Simulation summary

formula & system & theory & remark & result \\
\hline
hydroxylated wurtzite ZnO(0001), with 5.6 bridging OH per nm² & reaction C4H9S* → C4H8 + SH* at a full inhibitor layer of butanethiol (bound by BuSH + OH* → C4H9S* + H2O; 5.5 per nm²), 1.44 nm² cell & r2SCAN+rVV10 & the polar slab has an unscreened field & dTS(H–S) of the bond formed in the reaction 1.98 Å; S–C separation at the saddle point for the bond that breaks 2.74 Å; C–H separation at the saddle point for the bond that breaks 1.28 Å; TS imaginary frequency (lower bound) 1186 cm-1; zero-point energy correction to the activation energy -0.21 eV \\
bare Ru(0001) & reaction C8H17S* + H2O → OctSH + OH* at a full inhibitor layer of 1-octanethiol (bound by OctSH → C8H17S* + ½ H2; 5.7 per nm²), 1.57 nm² cell & r2SCAN+rVV10 & - & dTS(H–S) of the bond formed in the reaction 1.40 Å; O–H separation at the saddle point for the bond that breaks 1.66 Å; S-Ru interatomic distance at the TS geometry (min. of 3 bonds broken in the reaction) 2.38 Å; longest sulfur–ruthenium distance in the transition state among the 3 such bonds broken in the reaction 2.94 Å; TS imaginary frequency (lower bound) 107 cm-1; zero-point correction to the TS energy referenced to the separated reactants -0.01 eV \\
clean TiN(100) & reaction C6H13S* + H2 → HexSH + H* at a full inhibitor layer of hexanethiol (bound by HexSH → C6H13S* + ½ H2; 5.6 per nm²), lateral cell area: 1.78 nm² & r2SCAN+rVV10 & - & dTS(H–S) of the bond formed in the reaction 1.35 Å; H-H distance at the transition state, for a bond that the reaction breaks 2.28 Å; TS imaginary frequency (lower bound) 317 cm-1 \\
amorphous HfO2 surface with an OH density of 6.7 nm⁻² & reaction C8H17S* + H2O → OctSH + OH* at a full inhibitor layer of 1-octanethiol (bound by OctSH + OH* → C8H17S* + H2O; 4.2 per nm²), lateral cell area: 1.19 nm² & r2SCAN+rVV10 & one patch of a glass that a learned potential made & dTS(H–S) of the bond formed in the reaction 1.52 Å; dTS(O–Hf) of the bond formed in the reaction 3.12 Å; O–H separation at the saddle point for the bond that breaks 1.47 Å; S–Hf separation at the saddle point for the bond that breaks 2.65 Å; TS imaginary frequency (lower bound) 574 cm-1; zero-point correction to the TS energy referenced to the separated reactants -0.04 eV \\